Simulation summary

We ran r2SCAN+rVV10 on RbH2SBr [Pmma, #51] and found that its magnitude of the H quadrupole coupling constant is 0.129 MHz, its highest-frequency H NQR line is 0.102 MHz, its sulfur electric field gradient (V_zz) is -19.7 ×10²¹ V/m², its sulfur electric field gradient (EFG) asymmetry parameter is 0.68, its magnitude of the S quadrupole coupling constant is 33.0 MHz and its highest-frequency S NQR line is 17.7 MHz.
We ran r2SCAN on Ba2Au3Ga4Bi [P-4m2, #115] and found that its magnitude of the Bi quadrupole coupling constant is 565 MHz and its highest-frequency Bi NQR line is 94.1 MHz.
We ran r2SCAN on Ca10(AsO4)6S [P-3, #147] and found that its magnitude of the S quadrupole coupling constant is 5.38 MHz and its highest-frequency S NQR line is 2.69 MHz.
When C20H15BrN2OS [P-1] is calculated with r2SCAN+rVV10, the magnitude of the S quadrupole coupling constant is 32.2 MHz, the highest-frequency S NQR line is 18.4 MHz, the bromine electric field gradient (V_zz) is 74.3 ×10²¹ V/m², the bromine electric field gradient (EFG) asymmetry parameter is 0.08, the magnitude of the Br quadrupole coupling constant is 555 MHz and the highest-frequency Br NQR line is 278 MHz.
When TaNb2In [P4/mmm, #123] is calculated with r2SCAN, the magnitude of the Nb quadrupole coupling constant is 63.1 MHz, the highest-frequency Nb NQR line is 10.3 MHz, the indium electric field gradient (V_zz) is 4.36 ×10²¹ V/m², the indium electric field gradient (EFG) asymmetry parameter is 0.00, the magnitude of the In quadrupole coupling constant is 81.3 MHz and the highest-frequency In NQR line is 13.6 MHz.
When Ga2GePo [I-42d, #122] is calculated with r2SCAN+rVV10, the magnitude of the Ge quadrupole coupling constant is 3.91 MHz, the highest-frequency Ge NQR line is 0.651 MHz, the polonium electric field gradient (V_zz) is -6.96 ×10²¹ V/m² and the polonium electric field gradient (EFG) asymmetry parameter is 0.00.
When Ba2MnHfTe5 [Cmc2_1, #36] is calculated with r2SCAN+rVV10, the magnitude of the Hf quadrupole coupling constant is 1358 MHz and the highest-frequency Hf NQR line is 290 MHz.
When K2CaZnBi2 [Ibam, #72] is calculated with r2SCAN+rVV10, the magnitude of the Ca quadrupole coupling constant is 1.91 MHz, the highest-frequency Ca NQR line is 0.402 MHz, the zinc electric field gradient (V_zz) is -1.25 ×10²¹ V/m², the zinc electric field gradient (EFG) asymmetry parameter is 0.43, the magnitude of the Zn quadrupole coupling constant is 3.69 MHz and the highest-frequency Zn NQR line is 1.07 MHz.
We ran r2SCAN on ordered Ba0.5Sr0.5PdAl2 [Amm2, #38] and found that its magnitude of the Sr quadrupole coupling constant is 53.0 MHz and its highest-frequency Sr NQR line is 8.14 MHz.
When NaScSiS4 [P21/m] is calculated with r2SCAN, the magnitude of the Sc quadrupole coupling constant is 17.8 MHz, the highest-frequency Sc NQR line is 3.54 MHz, the silicon electric field gradient (V_zz) is 1.27 ×10²¹ V/m² and the silicon electric field gradient (EFG) asymmetry parameter is 0.74.
When Ba2Sr2Bi2Se [I4/mmm, #139] is calculated with r2SCAN+rVV10, the magnitude of the Sr quadrupole coupling constant is 81.3 MHz, the highest-frequency Sr NQR line is 13.5 MHz, the bismuth electric field gradient (V_zz) is -24.8 ×10²¹ V/m², the bismuth electric field gradient (EFG) asymmetry parameter is 0.00, the magnitude of the Bi quadrupole coupling constant is 253 MHz and the highest-frequency Bi NQR line is 42.2 MHz.
When Sr2Pt4CuAs3 [P-4m2] is calculated with r2SCAN, the magnitude of the Cu quadrupole coupling constant is 8.92 MHz and the highest-frequency Cu NQR line is 4.46 MHz.
We ran r2SCAN on HfPdAu2 [Pmmn] and found that its magnitude of the Pd quadrupole coupling constant is 118 MHz and its highest-frequency Pd NQR line is 31.3 MHz.
We ran r2SCAN on LaCo2Ga [R-3m, #166] and found that its magnitude of the Co quadrupole coupling constant is 55.7 MHz, its highest-frequency Co NQR line is 11.9 MHz, its gallium electric field gradient (V_zz) is 10.5 ×10²¹ V/m², its gallium electric field gradient (EFG) asymmetry parameter is 0.00, its magnitude of the Ga quadrupole coupling constant is 43.4 MHz and its highest-frequency Ga NQR line is 21.7 MHz.
We ran r2SCAN+rVV10 on ordered Cs0.5Rb0.5S [Pnma, #62] and found that its magnitude of the Rb quadrupole coupling constant is 3.22 MHz, its highest-frequency Rb NQR line is 1.63 MHz, its sulfur electric field gradient (V_zz) is 28.0 ×10²¹ V/m², its sulfur electric field gradient (EFG) asymmetry parameter is 0.00, its magnitude of the S quadrupole coupling constant is 46.9 MHz and its highest-frequency S NQR line is 23.5 MHz.
We ran r2SCAN on GdCuAs2 [P4/nmm, #129] and found that its magnitude of the Cu quadrupole coupling constant is 4.56 MHz and its highest-frequency Cu NQR line is 2.28 MHz.